Crystal & Symmetry & Theory & Result \\
\hline
Y4AsPSe2 & P2/m & DFT (r2SCAN) & electron phonon coupling lambda 0.30; three lowest branches share of lambda 10 %; superconducting temperature 0.00 K; superconducting temperature anisotropic 0.00 K; Sommerfeld coefficient with phonon enhancement 8.5 mJ/(K² mol of formula units); states of both spins at Fermi level 0.35 per eV per atom \\
In2Ti5N3 & R-3m & DFT (r2SCAN) & electron phonon coupling lambda 0.53; three lowest branches share of lambda 7 %; superconducting temperature 3.1 K; superconducting temperature anisotropic 4.8 K; superconducting temperature by McMillan's formula 3.5 K; superconducting temperature by Allen and Dynes formula 3.6 K \\